First-principles data

compound & space group & system & functional & remark & result & measured \\
\hline
antiperovskite Ca₃SnO & #221 & biaxially strained by +1.5% in the (001) plane, cell otherwise fixed & HSE06 & - & computed energy gap 0.38 eV & - \\
rock-salt silver bromide & - & (111) in-plane biaxial strain of -0.5% & AM05 & - & computed energy gap 0.87 eV & unstrained AgBr (Fm-3m): band gap 2.8 eV (probably from optical gap) \\
barium lanthanum iron oxide BaLaFe₂O₆ & #225 & ferromagnetic order & LDA & - & D(E) averaged from about 0.2 eV below to about 0.2 eV above EF 0.353 states/eV per atom; spin polarisation in the vicinity of the Fermi level -49.40 %; largest on-site spin moment 2.587 Bohr magnetons & - \\
Sn2SiGe3 & P3m1 & - & r²SCAN+rVV10 & - & formation enthalpy 0.10 eV/atom & - \\
HfGeO₄ (hafnium germanate) & #115 & - & GW (G0W0@PBE) & - & computed minimum vertical band gap 2.060 eV & - \\
Pd2NiSi6 & I4/mmm & - & r2SCAN & - & D(E) averaged from about 0.2 eV below to about 0.2 eV above EF 0.293 states/eV per atom & - \\
gallium aluminum arsenide GaAl₃As₄ & #115 & - & GFN1-xTB (tight binding) & - & softest optical mode frequency at q = 0 (negative if unstable) 54.09 cm-1 & - \\
CdZnSe2 & R3m & +4.5% biaxial strain in the (0001) plane, other dimensions held & SevenNet-l3i5 (machine-learned potential) & - & softest optical mode frequency at q = 0 (negative if unstable) 46.95 cm-1 & - \\
V₂W₂SSe₇ & #156 & at the lattice parameters of Nb₂W₂SSe₇ & PBE+D3(BJ) & - & D(E) averaged from about 0.4 eV below to about 0.4 eV above EF 0.256 states/eV per atom; spin polarisation in the vicinity of the Fermi level -21.09 %; largest on-site spin moment 0.826 Bohr magnetons & - \\
Be (beryllium) & #194 & (0001) in-plane biaxial strain of -0.8% & PET-OMAD-S (machine-learned potential) & without LO-TO splitting & ω_max(Γ) 710 cm-1 & - \\
calcium silver gallium antimonide CaAgGaSb₂ & #156 & - & SCAN & - & computed energy gap 0.00 eV & - \\
Fe6CoPd5 & P4/mmm & - & LDA & - & computed energy gap 0.00 eV & - \\
titanium rhenium telluride TiReTe₄ & #187 & - & rev-vdW-DF2 & - & D(E) averaged from about 0.2 eV below to about 0.2 eV above EF 0.704 states/eV per atom; spin polarisation in the vicinity of the Fermi level 0.99 % & - \\
wurtzite ZnS & P63mc & -3% uniaxial strain along [1-100] & PBE & - & softest optical mode frequency at q = 0 (negative if unstable) 68.48 cm-1; ε∞ (isotropic average) 5.859; isotropically averaged refractive index n(λ → ∞) 2.421 & unstrained ZnS (phase not stated): electronic permittivity 5.13 (single crystal, square of refractive index extrapolated to long wavelength, prism refraction); unstrained ZnS (zincblende, F-43m): refractive index 2.36 (single crystal, n0) \\
intermetallic Ta₅Nb & #10 & - & r2SCAN & - & mean atomic volume 18.1 Å³ per atom & - \\
intermetallic Mn₂Fe₃Co₇ & #69 & - & MEAM (force field) & - & softest optical mode frequency at q = 0 (negative if unstable) 89.21 cm-1 & - \\
SnPb₂SiGe₄ & #38 & (010) in-plane biaxial strain of -1.5% & PBE & doubtful: the average over energy may be far from the value at the Fermi level itself, and can even change the other way & D(E) averaged from about 0.2 eV below to about 0.2 eV above EF 0.116 states/eV per atom & - \\
MgGeNBi & #156 & - & MACE-MPA-0 (machine-learned potential) & - & mean atomic volume 22.6 Å³ per atom & - \\
antifluorite sodium sulfide & - & (001) in-plane biaxial strain of -1.6% & RPBE & without LO-TO splitting & ω_max(Γ) 199 cm-1 & - \\
LuTe & P63/mmc & - & SCAN & - & D(E) averaged from about 0.2 eV below to about 0.2 eV above EF 0.788 states/eV per atom; average electron speed at the Fermi level 4.033 10⁵ m/s & - \\
potassium lithium aluminum phosphide K₈LiAlP₄ & #12 & - & PBE & - & mean atomic volume 36.3 Å³ per atom & - \\
copper aluminum tin oxide CuAlSn₂O₆ & #146 & - & AM05 & doubtful & D(E) averaged from about 0.2 eV below to about 0.2 eV above EF 0.151 states/eV per atom & - \\
ZrTiO₄ (zirconium titanate) & #13 & (001) in-plane biaxial strain of -2.4% & PBEsol & - & distance from Zr to its farthest first-shell neighbor 2.131 angstrom; strain perpendicular to the (001) plane 3.682 % & - \\
barium strontium tin oxide BaSr₂Sn₃O₉ & #123 & (001) in-plane biaxial strain of +0.8% & PBEsol & - & cell length a 4.117 angstrom; cell parameter along the c axis 12.20 angstrom; volumetric mass density 6.527 g/cm^3; average nearest-neighbor distance ⟨dNN⟩ 2.210 angstrom; shortest Sr–X distance (X in the first shell) 2.867 angstrom; distance from Sr to its farthest first-shell neighbor 2.911 angstrom & - \\